Calculated properties

* Ba3NF3 [P2_1/m, no. 11], (010) slab, 6.0 Å slab: HISS IP 3.58 eV
* PtNiS4 [P-1]: r2SCAN+D3(BJ) B0 51 GPa
* BaYLiSe3 [P2_1/m, no. 11]: GGA-PBEsol B0 44 GPa
* CaMg3 [P63/mmc], (10-10) surface, 11.7 Å film: HSE (remark: doubtful) density of states within about 0.2 eV of the Fermi energy 0.511 states/eV per atom
* Sn5Ge4Si [Cm, no. 8], neutral vacancy on the tin sublattice (VSn) (site 5 of 5), 30-site supercell, all Δμ = 0 relative to the elemental phases: PET-OMAD-S (machine-learned potential) energy of formation 1.99 eV
* K2FeRuS6 [R3m, no. 160]: GGA-PBEsol B0 33 GPa
* MgAgAs-type TiPtGe, chromium-on-titanium substitution (CrTi), doped with 25% chromium: RS-DDH net spin magnetization integrated over the cell 2 μB, maximum atom-resolved spin moment 3.222 μB
* rocksalt PuSb, (001) slab, 9.2 Å slab: r²SCAN density of states within about 0.2 eV of the Fermi energy 0.604 states/eV per atom, spin polarisation of the electronic states near the Fermi level 92.81 %, maximum atom-resolved spin moment 5.108 μB
* NiPd5Fe2 [I4/mmm]: GGA-PBEsol B0 202 GPa
* Ca2Pt2Pd2P3 [I-4m2, no. 119], (100) slab, 6.1 Å slab: HSE work function 4.19 eV
* BaCaZnP2 [Cmc2_1, no. 36], (100) slab, 4.2 Å slab: GGA-PBEsol surface energy 0.79 J m-2
* Zn3CdSSeTe2 [Amm2, no. 38]: SevenNet-l3i5 (machine-learned potential) Voigt–Reuss–Hill shear modulus 18.37 GPa, Hill-averaged Young's modulus 49.13 GPa, ω_max(Γ) of the simulation cell 250.7 cm-1, mixing energy relative to Cd4SSeTe2 and Zn4SSeTe2 in the Amm2 structure 5.953 meV atom⁻¹, polycrystalline Poisson's ratio ν (Hill average) 0.337, polycrystalline longitudinal sound velocity 3.809 km s⁻¹